trigonal Mg$_5$P$_4$Sr (P-3m1, #164) (+1.5% shear strain between [11-20] and [0001]) was studied in PBEsol, where its energy relative to the unstrained cell equals 0.564 meV/atom and its shear stress equals 0.575 GPa. Within DD-RSH-CAM, C5H5BO4 (P21/c) (-1.2% biaxial strain in the (001) plane) is found to have a theoretical smallest direct gap of 5.298 eV. Sc2Si4O11 (P-1) (at 6 GPa) was studied in HSE06+D3(BJ), where its theoretical band gap equals 5.9 eV. tetragonal CsH$_4$PdRb (I-4m2, #119) was studied in HSE06, where its theoretical band gap equals 3.7 eV.